Calculated properties

r²SCANh predicts that trigonal Mg2CdZnS4 (P3m1) (P3m1 ordering, 40% unlike pairs) (remark: doubtful: it includes the strain energy of another functional's geometry) has an energy measured from that of the P3m1 ordering with an unlike-pair fraction of 20% of 0.448 meV atom⁻¹. PBEsol predicts that trigonal YGaN2 (P-3m1) has a minimum optical phonon frequency ω_min at the Γ point (imaginary modes negative) of -223.2 cm-1, an onset energy of strong light absorption (abs. coeff. 10/μm) of 1.639 eV, a reflectance R at λ = 589 nm of 31.74 %, a n(589 nm) of 3.423, a 589 nm extinction coefficient of 0.704 and a n(193 nm) of 2.253.